Simulation summary

We ran HSE06 on r2SCAN geometries on a Zn atom (bonded to 4 O; 3.08 Å from the defect) at an O vacancy holding one H (charge -1; as H on metal; the missing O was bonded to 1 In, 1 Ga and 2 Zn; nearest metals Zn at 1.7 Å, Ga at 2.0 Å, Zn at 2.3 Å, In at 2.5 Å and Zn at 3.2 Å) in low-density amorphous structure of InGaZnO4 at 4.75 grams per cubic centimetre (remark: such values missed their lab check; a learned potential made the glass; it may ionize in a larger cell; metals trap two of the electrons, and in HSE06 such forms are almost never as stable as charge +1; the sign means little, as η is near 1) and found that its ⁶⁷Zn quadrupolar coupling constant C_Q is 25.0 MHz.